{"formula": "MoSe2 (0001) with a Cs2O (0001) overlayer", "xc": "r2SCAN+rVV10", "work of separation per unit area [J m⁻²]": 0.394, "minimum interfacial distance [Å]": 3.58, "potential step due to the interface dipole [eV]": -2.67}
{"formula": "Pa-3 CuS2(100) on P63/mmc Ti2AlC(0001)", "xc": "r2SCAN+rVV10", "work of separation per unit area [J m⁻²]": 5.29, "minimum interfacial distance [Å]": 2.28, "Φ(film) − Φ(substrate) [eV]": 0.538}
{"formula": "ScSi/Ge (001) Schottky contact", "xc": "r2SCAN with HSE06 band edges", "n-type SBH [eV]": 0.379, "p-type SBH [eV]": 0.273}
{"formula": "AlGaAs2 (100) [zincblende (110)] with an Ag (110) overlayer", "xc": "r2SCAN+rVV10", "minimum interfacial distance [Å]": 2.55, "potential step due to the interface dipole [eV]": -0.442}